Computed values

[r²SCAN+rVV10] Na2Tl3InI6 (space group C2/m): magnitude of C_Q(In) = 33.3 MHz, maximum indium nuclear quadrupole resonance (NQR) frequency = 5.50 MHz
[r²SCAN+rVV10] NaTl2InCl4 (space group P2/m): magnitude of C_Q(In) = 30.9 MHz, maximum indium nuclear quadrupole resonance (NQR) frequency = 4.98 MHz
[r²SCAN+rVV10] Ti2SbTe2 (space group R-3m): magnitude of C_Q(Sb) = 71.0 MHz, maximum antimony nuclear quadrupole resonance (NQR) frequency = 21.3 MHz, tellurium electric field gradient (V_zz) = -5.41 ×10²¹ V/m², EFG asymmetry (Te) = 0.00
[r2SCAN] CaZnGa (space group P63/mmc): magnitude of C_Q(Ga) = 43.4 MHz, maximum gallium nuclear quadrupole resonance (NQR) frequency = 21.7 MHz